DFT results

crystal; symmetry; method; formation enthalpy [eV per atom]; lab value
Cs2Na2SnSi11As10P2; Pm; DFT (r2SCAN); -0.30; -
Mn3Bi; Cmcm; DFT (r2SCAN); 0.01; -
AcVO4; I4_1/amd; DFT (r2SCAN); -3.30; -
LiP3; Pmn21; r²SCAN+rVV10; -0.29; -
Sr2GeSiAs4; C2/c; DFT (r2SCAN); -0.73; -
CdCl2-type NiO2; -; r²SCAN+U+rVV10; -0.67; -
K3Y3AgMg4GaSe3S9; P3; DFT (r2SCAN); -1.71; -
IrCu2Zn; Cmcm; DFT (r2SCAN); -0.06; -
RbOH; Cmc2_1; DFT (r2SCAN); -1.41; RbOH (P21/m): formation enthalpy = -418.8 kJ/mol (single crystal, 298 K)
Ca9Mg4Sb9; Pbam; DFT (r2SCAN); -1.05; -
CsBiF6; R-3; DFT (r2SCAN); -2.40; -
CsRbBa2Hf2Ta2O12; Cmcm; DFT (r2SCAN); -3.22; -